1. (112)/[1-10] STGB in C11b WSi2: PBEsol + Landauer transport (remark: the same calculation in r2SCAN missed its lab check on pure metals' clean boundaries; sensitive to the cell, as the crystal has few channels) RA 10.1 fΩ m², mean reflection coefficient for electrons 61.6 %, ballistic Landauer conductance per unit area 0.06090 ×10¹⁵ S/m²
2. asymmetric 46.4° grain boundary (12 -11 5)/(16 -3 -5) (Σ29) in CsCl-type RhAl: LAK + Landauer transport (remark: the same calculation in r2SCAN missed its lab check on pure metals' clean boundaries; a form of nearly equal energy has another resistance; may not be converged) RA 4.79 fΩ m², electron reflection coefficient R (mean), (12 -11 5) side incidence 65.5 %, electron reflection coefficient R (mean), (16 -3 -5) side incidence 67.9 %, ballistic Landauer conductance per unit area 0.1394 ×10¹⁵ S/m²
3. Σ99 (771)[1-10] symmetric tilt grain boundary in fcc Ir: PBEsol + Landauer transport (remark: the same calculation in r2SCAN missed its lab check) RA 0.412 fΩ m², mean reflection coefficient for electrons 45.4 %, ballistic Landauer conductance per unit area 1.104 ×10¹⁵ S/m²
4. contact between (111)-oriented fcc Rh and (010)-oriented FeB-type TiSi, listed from the bottom up, matched at 15:3 surface cells, strained by up to 1.9%, each crystal's close-packed rows turned from the last one's by 8°: r2SCAN + Landauer transport (remark: this method missed its lab check on sharp joins of pure metals; an idealized interface; it has moments that may be an artifact; a lower structure may exist) RA 4.45 fΩ m², mean electron reflection probability for incidence from the lower Rh 93.1 %, ⟨R⟩ from the top TiSi side 41.1 %, ballistic Landauer conductance per unit area 0.1508 ×10¹⁵ S/m²
5. the (41-51) twin boundary in WC-type MoP: r2SCAN + Landauer transport (remark: this method missed its lab check on pure metals' clean boundaries) RA 3.60 fΩ m², mean reflection coefficient for electrons 68.7 %, ballistic Landauer conductance per unit area 0.1907 ×10¹⁵ S/m²
6. Σ3(77-2)/(1 1 10)[1-10] asymmetric tilt GB in bcc Ta: PBEsol + Landauer transport (remark: the same calculation in r2SCAN missed its lab check) RA 0.580 fΩ m², electron reflection coefficient R (mean), (77-2) side incidence 50.2 %, electron reflection coefficient R (mean), (1 1 10) side incidence 51.6 %, ballistic Landauer conductance per unit area 0.8773 ×10¹⁵ S/m²
7. the Σ15 (5-12)[11-2] symmetric tilt grain boundary in fcc Al: r2SCAN + Landauer transport (remark: this method missed its lab check) RA 0.305 fΩ m², mean reflection coefficient for electrons 30.4 %, ballistic Landauer conductance per unit area 0.9967 ×10¹⁵ S/m²
8. the Σ5 (310)[001] symmetric tilt grain boundary in rock-salt HfN: r2SCAN + Landauer transport (remark: this method missed its lab check on pure metals' clean boundaries; a lower structure may exist; may not be converged) RA 1.92 fΩ m², mean reflection coefficient for electrons 68.0 %, ballistic Landauer conductance per unit area 0.3536 ×10¹⁵ S/m²